| Crystal | Space group | System | Method | Remark | Result |
|---|---|---|---|---|---|
| ordered In$_{0.25}$Ga$_{0.75}$P$_{0.75}$Sb$_{0.25}$ | Pmm2 | -2.4% uniaxial strain along [100] | PET-OMat-S (machine-learned potential) | - | volume 23.8 A^3/atom |
| TaMoSe$_4$ | P$\bar{6}$m2 | +1.6% uniaxial strain along [11-20] | rev-vdW-DF2 | - | theoretical band gap 0.00 eV |
| Li2H2OSe | Pm | - | r²SCAN+rVV10 | doubtful | m$_h$* (harmonic average over directions) 0.616 m0 |
| Al$_2$GaP$_2$As | P3m1 | +3% biaxial strain in the (10-10) plane, other dimensions held | DFT-LDA | - | m$_h$* (harmonic average over directions) 0.166 m0 |